First-principles data

r2SCAN+U gives Tl2HgPu3O12 (P-1, triclinic) a spontaneous magnetization of 0.072 T.